Simulation summary

Crystal & Space group & System & Method & Remark & Result \\
\hline
Ba$_{4}$SbBr$_{5}$ & C2/m, no. 12 & (010) slab, d$_{slab}$ = 4.9 Å & PBEsol & - & conduction band minimum below the vacuum level 2.6 eV \\
SbTeBr & C2/m, no. 12 & - & RS-DDH+SOC & - & calculated width of the largest electronic gap close to E$_{F}$ 1.016 eV; calculated E$_{gap}$ (HOMO-LUMO) 1.016 eV \\
GaInHf$_{6}$N & F$\bar{4}$3m, no. 216 & - & r²SCAN & - & bulk modulus B$_{0}$ 139 GPa \\
Zn$_{2}$MgSe$_{2}$Te & P3m1, no. 156 & Bi incorporated on the Se sublattice (site 4 of 4), 1 of 12 replaced & HSE06 & doubtful: the run may have ended in a false, metastable or unconverged electronic or spin state & calculated width of the largest electronic gap close to E$_{F}$ 1.339 eV; calculated E$_{gap}$ (HOMO-LUMO) 0.000 eV; net spin magnetization integrated over the cell 0.000 μ_B; maximum local spin moment 0.058 μ_B \\
In$_{2}$Te$_{3}$ & Cm, no. 8 & Se incorporated on the Te sublattice (3-fold site), 1 of 21 replaced & SevenNet-l3i5+D3(BJ) (machine-learned potential) & - & substitution energy E$_{sub}$ -0.3 eV \\
CaHSBr & P6$_{3}$mc, no. 186 & (11$\bar{2}$0) slab, d$_{slab}$ = 10.8 Å & HSE06 & - & conduction band minimum below the vacuum level 1.8 eV \\
Ga$_{6}$CdN$_{2}$P$_{5}$ & C2, no. 5 & middle pair & optPBE-vdW & - & calculated E$_{gap}$ (HOMO-LUMO) 0.000 eV \\
Bi$_{2}$Mg$_{2}$Sr & C2/m, no. 12 & (100) slab, d$_{slab}$ = 9.8 Å & HSE06 & doubtful: it includes the strain energy of another functional's geometry & surface energy per unit area 0.7 J/m^2 \\
Zn$_{3}$Au$_{4}$Ni & P4/mmm, no. 123 & (110) slab, d$_{slab}$ = 4.4 Å & AM05 & - & vacuum work function 4.7 eV \\
InGeI$_{3}$ & Cmcm, no. 63 & (110) slab, d$_{slab}$ = 8.3 Å & r²SCAN & - & valence band maximum below the vacuum level 5.8 eV \\
RbNaPtAs2 & Cmcm & Si substituting for As, 1 in 16 & HSE06 & - & substitution energy E$_{sub}$ 1.2 eV \\
In$_{3}$PtMg$_{12}$ & P4/mmm, no. 123 & Hg incorporated on the In sublattice (site 2 of 2), 1 of 6 replaced & HSE06 & - & density of electronic states g(E) within roughly 0.4 eV on either side of the Fermi level 0.362 states/eV per atom \\
MgCa$_{2}$Ba & P4/mmm, no. 123 & - & r²SCAN & - & V/N 43 Å3/atom \\
PbCa$_{2}$Br$_{6}$ & C2/m, no. 12 & isolated sheet, number of layers: 1 & HSE06+D3 & - & ⟨d$_{NN}$⟩ 2.929 angstrom; thickness d from the bottommost to the topmost atom 3.266 angstrom; cell parameter a 4.310 angstrom; b-axis length 22.57 angstrom \\
Ga$_{2}$HgS$_{2}$Se$_{2}$ & C2, no. 5 & Au incorporated on the Hg sublattice, 1 of 5 replaced & BEEF-vdW & - & net spin magnetization integrated over the cell 0.925 μ_B; maximum local spin moment 0.215 μ_B \\
Al$_{2}$InN$_{3}$ & Imm2, no. 44 & neutral N vacancy (next to 2 Al), 54-atom supercell & r²SCAN & - & maximum change in position of a host atom 0.190 angstrom \\
WSTe & Imm2, no. 44 & isolated sheet, number of layers: 2 & r²SCAN & - & conduction band minimum below the vacuum level 3.8 eV \\
Sc4Zr5 & I4/mmm & (101) surface, 8.1 Å film & PET-MAD-S 1.6 (machine-learned potential) & - & surface energy per unit area 1.6 J/m^2 \\
Ta2Ru3Co3 & P-4m2 & Zr substituting for Ta (next to 8 Co and 4 Ru), 1 in 8 & EV93 & - & density of electronic states g(E) within roughly 0.4 eV on either side of the Fermi level 1.155 states/eV per atom \\
Bi3Se4 & R-3m & - & rVV10 & - & density of electronic states g(E) within roughly 0.4 eV on either side of the Fermi level 0.409 states/eV per atom \\
CaCoMnGe2 & I-4m2 & - & PBEsol & - & V/N 16 Å3/atom \\
BeZn3Te2S2 & Cmm2 & - & r²SCAN & - & V/N 22 Å3/atom \\
Al$_{5}$As$_{4}$Sb & Cm, no. 8 & neutral Sb vacancy, 50-atom supercell & r²SCAN & - & mean outward displacement of first-shell atoms from the defect site -0.277 angstrom; maximum change in position of a host atom 0.635 angstrom \\
CaV3Sb4 & Fmmm & W substituting for V (site 1 of 2), 1 in 12 & mTASK & - & density of electronic states g(E) within roughly 0.4 eV on either side of the Fermi level 0.694 states/eV per atom \\